Simulation summary

AuInSnTe4 in I-4, #82
functional: HSE06
theoretical direct band gap: 0.87 eV

Sr3LaO4 in P6_3/mmc, #194
functional: r2SCAN
remark: the magnetic order is undecided
maximum local moment m_max: 0.26 μB

SrGe2As2 in R-3m, #166
functional: r2SCAN
shear elastic modulus: 39 GPa
Young's modulus of elasticity: 93 GPa

Ti3Mo3Si2 in R32
functional: r2SCAN
bulk elastic modulus: 197 GPa

Mg2PtAg in Fm-3m, compare: mixture
functional: LDA
volume in the local-density approximation: 15.79 Å3/atom
formation energy in the local density approximation: -0.585 eV atom⁻¹

Co4Cr2O9 in P-3c1, #165
functional: r2SCAN
crystallographic density Dx: 6.06 g cm⁻³
signed distance to the hull of all other phases (positive above): 29 meV atom⁻¹
atomization energy per atom: 5.10 eV atom⁻¹

Ba2SiSb4 in C2/m, #12
functional: r2SCAN
V/N: 35.2 Å3/atom

Sc3Ni2Os4 in C2/m, #12
functional: r2SCAN
bulk elastic modulus: 216 GPa

Ba3AlO4 in I4/mcm, #140
functional: r2SCAN
transparency bandwidth above the lowest plasmon energy: 0.51 eV
bandwidth of hyperbolic dispersion: 0.07 eV
C*ab: 8
CIELAB L*: 45
colour coordinate a*: -2
CIE b*: 7

CuAl2-type Ta2Ni(1 1 1), no spin
functional: r2SCAN
workfunction: 4.23 eV

SiB2O5 in P3121, temperature: 300
functional: Boltzmann equation in PET-MAD, on a structure that the potential relaxed and DFT didn't
relative weight of the Wigner coherence term in κ_lat at 300 K (BTE with an ML interatomic potential): 8.38 %
proportion of heat-carrying phonon scattering due to 4-phonon interactions at 300 K (Peierls-Boltzmann equation, machine-learning force field): 16.9 %
phonon mean free path at which the normalized cumulative κL reaches 0.5 (BTE with an MLFF, T = 300 K): 13.2 nm
MLIP lattice thermal conductivity in the a direction at 300 K from the phonon BTE: 4.88 W m⁻¹ K⁻¹
BTE-calculated LTC along the b axis at 300 K using a machine-learning force field (MLFF): 4.88 W m⁻¹ K⁻¹
c-axis phonon thermal conductivity κph at T = 300 K (Boltzmann transport equation, MLFF): 2.82 W m⁻¹ K⁻¹

Zn4Be13S16 in C2, #5
functional: HSE06
theoretical bandgap energy: 2.53 eV